First-principles data

- Cu3TaSe3S [R3m, No. 160], neutral Se vacancy defect, under selenium-rich conditions: r²SCAN formation enthalpy 4.04 eV
- Sr3NiInO6 [C2/c, No. 15]: r2SCAN+U magnetic moment 0.09 μB/atom
- Li2SnSe3 [Cc], (11-1) surface, ending in half a plane of Se over Sn, from the bulk band edges: r2SCAN+rVV10 ionization potential (IP) 6.83 eV
- NaCl-type cerium antimonide(100) surface, CeSb-terminated, with CeSb beneath: r2SCAN+rVV10 Ce magnetic moment (topmost sites, within atomic spheres) 1.03 μ_B
- HfBe(110) surface [Cmcm, No. 63], Hf-terminated, with Be beneath: r²SCAN mean in-plane tensile surface stress 0.8 N/m
- Ta2O5 (tantalum pentoxide) [Cm, No. 8], O-site C, Wyckoff site 4b, x = 0.43, y = 0.27, z = 0.38: r2SCAN with HSE06 band edges unpaired-electron count n_unp at a net charge of +4 0.00, unpaired-electron count n_unp at a net charge of 0 0.00, unpaired-electron count n_unp at a net charge of -1 1, unpaired-electron count n_unp at a net charge of -2 0.00
- ICl3 (iodine trichloride) [P21/c, No. 14], Cl vacancy defect, at (0.29, 0.08, 0.32) on a 4e lattice site: r2SCAN+rVV10 with HSE06 band edges unpaired-electron count n_unp at a net charge of +1 0.00, unpaired-electron count n_unp at a net charge of 0 1, unpaired-electron count n_unp at a net charge of -1 0.00
- TlDySe2 [R-3m], N on Se's site, in the growth that favours it most: r2SCAN+rVV10 with HSE06 band edges defect formation energy ΔHD,q (q = 0, EF = EV) 1.61 eV, defect formation energy ΔHD,q (q = -1, EF = EV) 1.62 eV